First-principles data

We ran r²SCAN+rVV10 on an isolated Ge adatom on a 1T-HfS2 monolayer (remark: may depend on the cell and k-mesh) and found that its nearest-neighbor S distance at the lowest-energy site is 2.44 angstrom, its height h at the preferred adsorption site, above the top atom of the clean surface is 1.32 angstrom, its Bader charge at the preferred adsorption site is 0.92 e and its adatom local spin magnetic moment, magnitude, by Hirshfeld analysis at the energetically most favourable site is 0.03 μ_B.